Computed values

r2SCAN+D3 predicts that Mg(HSO4)2·H2O (space group P2/c) has a heat of formation of -1.55 eV atom⁻¹. r2SCAN+U gives MoO2 (space group Pbcn) a mass per unit volume of 6.14 g/cm3, an energy relative to competing phases of 49 meV/atom and a DOS at EF of 0.04 per eV per atom. Experiment gives MoO2 (P21/c) a density of 6470 kg/m³ (298 K). r2SCAN meta-GGA gives Ti2VC2 (space group Fddd) a mass per unit volume of 4.96 g/cm3, a crystal binding energy relative to isolated atoms of 6.66 eV atom⁻¹ and a DOS at EF of 0.432 per eV per atom. DFT (PBEsol) gives NdPd2Ag5 (space group I4/mmm) (remark: 4f moments left out) a total magnetic moment per atom of 0.00 μB/atom. r2SCAN meta-GGA gives ScMn3FePt5 (space group I4_1md) a calculated bandgap of 0.00 eV. HSEsol predicts that CsNaSb2 (space group C2221) has a calculated bandgap of 0.49 eV. r2SCANh predicts that Na6MgTiO4(N3)4 (space group P2/m) has an atomic volume of 11.5 A^3/atom. HSE06 hybrid DFT gives LiNiMn2F7 (space group P-1) a calculated direct gap Eg^dir of 4.74 eV and a mass per unit volume of 3.87 g/cm3. r2SCAN+U gives Cr2O3F (space group P1) a maximum local magnetic moment of 2.28 μ_B and an energy gain of the FM state over the most stable alternative spin configuration of 15 meV per magnetic atom. r2SCAN+U predicts that Mn3F8 (space group P-1) has a maximum local magnetic moment of 4.15 μ_B, a spontaneous magnetization of 1.10 T and an energy gain of the FM state over the most stable alternative spin configuration of 1 meV per magnetic atom. PBE0 gives MgHfF6 (space group P4/mmm) a calculated bandgap of 8.19 eV. r2SCAN+U predicts that La2MnPdO6 (space group P2_1/c) has an atomic volume of 12.6 A^3/atom. r2SCAN+D4 predicts that LiAsTeS (space group C2) has a mass per unit volume of 4.20 g/cm3 and an energy relative to competing phases of 41 meV/atom. r2SCAN meta-GGA gives LaIrH6 (space group R-3m) an atomic volume of 9.4 A^3/atom. HSE06 hybrid DFT predicts that RbZn2(BO3)Br2 (space group R32) has a heat of formation of -1.88 eV atom⁻¹. r2SCAN+rVV10 gives K2CdSnTe4 (space group I-42m) a mass per unit volume of 5.03 g/cm3, an energy relative to competing phases of -28 meV/atom and a crystal binding energy relative to isolated atoms of 2.87 eV atom⁻¹.